crystal & symmetry & system & experiment & functional & remark & result \\
\hline
cubic Cs$_{2}$CuF$_{6}$Rh & Fm-3m, no. 225 & - & - & DD-r2SCANH & - & onset of strong absorption (10 per μm) 3.090 eV; reflectance at 589 nm 15.83 %; refractive index at 589 nm 2.322; extinction coefficient at 589 nm 0.000; refractive index at 193 nm 1.550; extinction coefficient at 193 nm 0.025 \\
cubic antiperovskite Ca3GeO & Pm-3m & at 4 GPa & - & r2SCAN-L & - & onset of strong absorption (10 per μm) 1.033 eV; reflectance at 589 nm 34.49 %; refractive index at 589 nm 3.251; extinction coefficient at 589 nm 1.334; refractive index at 193 nm 1.065; extinction coefficient at 193 nm 1.423 \\
monoclinic As$_{4}$S$_{3}$Se$_{2}$ & C2/c, no. 15 & - & - & HSEsol & - & onset of strong absorption (10 per μm) 2.151 eV; reflectance at 589 nm 33.82 %; refractive index at 589 nm 3.744; refractive index at 193 nm 2.036; extinction coefficient at 193 nm 1.854 \\
18R-zinc sulfide & - & - & - & r²SCAN & doubtful & onset of strong absorption (10 per μm) 4.157 eV; extinction coefficient at 589 nm 0.000 \\
rhombohedral Ga$_{2}$O$_{6}$SnZn & R3, no. 146 & - & - & r²SCAN & - & onset of strong absorption (10 per μm) 4.186 eV; reflectance at 589 nm 11.98 %; refractive index at 589 nm 2.059; extinction coefficient at 589 nm 0.000; refractive index at 193 nm 2.333; extinction coefficient at 193 nm 0.472 \\
orthorhombic KCO$_{2}$H & Cmcm, no. 63 & under biaxial strain of +2% in the (100) plane, other dimensions fixed & - & GGA-PBEsol & - & onset of strong absorption (10 per μm) 5.583 eV; reflectance at 589 nm 5.334 %; refractive index at 589 nm 1.601; extinction coefficient at 589 nm 0.000; refractive index at 193 nm 1.498; extinction coefficient at 193 nm 0.670 \\
tetragonal strontium orthostannate (Sr$_{2}$SnO$_{4}$) & P4$_{2}$/ncm, no. 138 & under uniaxial strain of +1% in the [001] direction, other dimensions fixed & - & HSE & - & onset of strong absorption (10 per μm) 5.587 eV; reflectance at 589 nm 8.693 %; refractive index at 589 nm 1.836; extinction coefficient at 589 nm 0.000; refractive index at 193 nm 2.181; extinction coefficient at 193 nm 0.241 \\
HgTe & P3221 & -3.6% uniaxial strain along [0001], other dimensions held & unstrained HgTe (F-43m): refractive index 3.7 & GGA-PBEsol & - & onset of strong absorption (10 per μm) 1.394 eV; reflectance at 589 nm 57.12 %; refractive index at 589 nm 4.330; extinction coefficient at 589 nm 3.461; refractive index at 193 nm 1.200; extinction coefficient at 193 nm 1.764 \\